Computed values

Task: estimate the r2SCAN+rVV10 on rev-vdW-DF2 geometries result for an ordered monolayer of the carboxylic acid C12H24O2 (R-COOH → RCOO* + ½ H2, R = undecyl) on bare Ni(111) substrate (packing density 3.85 molecules/nm², 1 per supercell) (remark: not checked against measurements; uncertain by about 0.2 μB).
Answer: adsorption-induced change in the spin magnetic moment of the ferromagnetic slab 0.2 μB per molecule